With r2SCAN+rVV10, we obtain for silicon aluminum oxynitride glass (Al/(Si+Al) = 0.05, N/(N+O) = 0.33) (remark: a learned potential made the glass; this method failed its lab check; its conductivities tend to be low) a Allen-Feldman thermal conductivity (100 K) of 0.434 W/(m K), a Allen-Feldman thermal conductivity (150 K) of 0.654 W/(m K), a Allen-Feldman thermal conductivity (200 K) of 0.815 W/(m K), a Allen-Feldman thermal conductivity (250 K) of 0.935 W/(m K), a Allen-Feldman thermal conductivity (400 K) of 1.15 W/(m K) and a Allen-Feldman thermal conductivity (500 K) of 1.23 W/(m K).